DFT results

intralayer H interstitial in free-standing monolayer 2H-MoTe2 | HSE06 (remark: such sites, shapes and spins missed their lab check) | nearest-neighbour H–Mo distance in charge state -1: 1.82 Å | Bader charge on H (q = -1): -0.32 e